{"formula": "Rh1 Y3 Zn2", "sg": "P4/mmm", "xc": "r2SCAN", "calculated electronic band gap [eV]": 0.0}
{"formula": "NiAs-type BaO", "sg": "P63/mmc", "case": "at 4 GPa", "xc": "HSE06", "calculated electronic band gap [eV]": 3.8, "measured": "BaO (Fm-3m) at ambient pressure: band gap 3.8 eV"}